First-principles data

Within TASK on r²SCAN geometries, Se-substituted InGaZnO4 (R3m, 11.1% of the Ga sublattice, 1.4×10²¹ cm⁻³) (crystalline, separate Ga and Zn layers, periodic dopants (q = 0, site sym. m), undoped r2SCAN cell, w/o SOC) (remark: not checked against measurements; another form is close in energy, and other methods may prefer it) is found to have a calculated minority-channel Se p gap-level centroid, E − E_VBM of 2.12 eV, a calculated lower edge of the minority-spin Se p in-gap level relative to the valence band maximum of 2.07 eV, a calculated upper band edge of the in-gap Se p level (minority spin) above the VB edge of 2.15 eV, an occupancy of the minority-spin in-gap Se p level of 0.0 % and an on-site Se contribution to the minority-channel Se p state in the forbidden gap of 52 %.
An In atom (bonded to 5 O; 2.63 Å from the defect) at interstitial H (charge -1; as a hydroxyl; nearest metals Zn at 2.3 Å, In at 2.6 Å, In at 2.6 Å, Zn at 2.9 Å and In at 3.0 Å) in non-crystalline In–Ga–Zn oxide with [In]:[Ga]:[Zn] = 4:1:1 was studied in r2SCAN meta-GGA (remark: not checked against measurements; a learned potential made the glass; it may ionize in a larger cell; metals trap two of the electrons, and in HSE06 such forms are almost never as stable as charge +1; without the cell's charged background, about 0.2 eV higher per unit of positive charge; with the core hole its sign may differ), where its initial-state ΔBE(In 1s) vs. the In mean in the defect-free film equals 0.06 eV and its defect-induced initial-state shift in the In 1s binding energy of the same atom equals 0.20 eV.
F on O's site next to Si on Y's site in cubic Y2O3 in Ia-3 (charge -2, C1 symmetry, atom: the defect's F, with 3 Y and 3 O as neighbours) was studied in r2SCAN meta-GGA (remark: the structure may be metastable in r2SCAN), where its highest local vibrational mode (LVM) frequency with only this atom allowed to move equals 471 cm-1, its middle principal Einstein frequency of the atom with the rest of the lattice held fixed equals 242 cm-1 and its single-atom vibrational frequency in the softest direction with all other atoms frozen equals 220 cm-1.
Within rev-vdW-DF2, the band of the O-H stretch of hydrogen-bonded OH bonded to Si (the higher in wavenumber of 2 such; 2 modes per cell) at the reacting site before the step O-H* + HfCl4 → O-HfCl3* + HCl on α-quartz SiO2(0001) surface with 9.7 geminal silanols/nm² (lateral cell size 1.4 nm²) is found to have an average bond length for the stretching mode of 0.988 Å.
Within optB88-vdW//rev-vdW-DF2, the reaction HfCp2Cl2* + H* → HfCp2Cl* + HCl* on Si-terminated HfSi(210) (axes b < c < a) (remark: the same calculation in rev-vdW-DF2 missed its lab check; freeing the products takes more than this barrier; no saddle, and the path may rise further; a reactant or product has no intact minimum) is found to have an energy barrier of the proposed pathway from the isolated adsorbed reactants of 1.68 eV.
Within rev-vdW-DF2, the reaction RuCl4* → RuCl3* + Cl* on Ru(0001) precovered with 15.7 Zn per nm² (1.02 nm² cell) is found to have a ruthenium-chlorine distance in the activated complex (bond being broken) of 3.57 Å, a ν‡ (magnitude of the imaginary frequency, fixed slab) of 190 cm-1, a q_Bader(ads) at the TS of -1.73 e and a ZPE correction to Ea,fwd of -0.03 eV.
Within r2SCAN meta-GGA, a nitrogen dangling bond with three Ga neighbours plus an added F atom, near the interface of a HfO2 on GaN(0001) stack (1.2 Å from the HfO2/N-face GaN(000-1) interface (interface 2), on the GaN side) (remark: one site in one model; the site was built around H, so may be tight; a lower structure may be missing; the passivant also bonds to other atoms; not checked against measurements) is found to have a binding energy with respect to atomic F (positive = exothermic binding), q = 0 → 0 of 2.38 eV.
Within LAK with a full core hole on r²SCAN geometries, an O atom (neighbours Zn at 1.96 Å (which has 5 O), Zn at 1.99 Å (4 O), Zn at 2.00 Å (4 O), In at 2.21 Å (6 O)) in amorphous InGaZnO4 quenched at 3 K/ps (undefected host, quenched structure no. 6, broadening width 1 eV, energies corrected to reproduce the experimental peak in ZnO) (remark: not checked against measurements; a learned potential made the glass) is found to have an O K-edge XAS peak cross-section (1st of 4 peaks) of 0.97 Mb, a maximum cross-section σ_max of O K-edge absorption peak 2 of 4 of 0.76 Mb, an oxygen K-edge X-ray absorption cross section at peak 3 of 4 of 0.77 Mb and an O K-edge absorption cross section at the 4th of 4 peaks of 0.46 Mb.
Within r2SCAN meta-GGA, a free-standing (0001) slab, 0.71 nm thick, of WC in P-6m2 (5 atomic layers thick, W-terminated top and bottom, top side covered with 6.8 ordered Cl adatoms per nm², current in the [11-20] direction at 300 K) (remark: not checked against measurements; the adsorbed atoms are so close that they probably repel and overlap) is found to have a ballistic conductance per unit width of 4.73 G₀/nm, a ballistic conductance per unit area of 0.516 ×10¹⁵ S/m², an area-normalized ballistic conductance relative to bulk of 1.95, a ratio of electrical conductivity to that of the bulk for a common constant relaxation time of 1.22 and a ballistic conductance relative to the clean film along the same crystal direction of 0.997.
interstitial O near the interface of SiO2 on Si(001) (0.4 Å into the Si from interface 1, bonded to 2 Si at charge +2, bonded to 2 Si at charge -2) was studied in HSE06 hybrid DFT (remark: one site in one model; one charge is only metastable; includes a wider rearrangement of the stack; the defect moves or rebonds away from this site; its depth differs with its charge; this method missed its lab check), where its defect level for the vertical transition from charge +2 to +1, measured from the silicon valence band edge equals 0.38 eV, its Franck-Condon shift in the final state of the +2 → +1 charge transition equals 0.47 eV and its mass-weighted atomic displacement on charge capture or emission, ΔQ (+2/+1) equals 3.0 amu^½ Å.
Within HSE06 hybrid DFT, Zn_Cu in cuprite Cu2O (total spin moment of 0 μB in the +1 charge state and 1 μB in the 0 charge state) (remark: other motions may carry the capture; such barriers missed their lab check, and real ones can be far lower) is found to have a nonradiative electron capture barrier in the Marcus approximation, charge state +1 before capture of 0.11 eV.
Within r²SCAN+rVV10, the P21/c monoclinic phase of Hf0.5Zr0.5O2 with Sc dopants on 12.5% of cation sites and Mo co-dopants on 6.25% (fully relaxed, single Hf13Zr13Sc4Mo2O64 SQS) is found to have a β angle of 99.1 deg and a V per cation of 34.21 Å^3.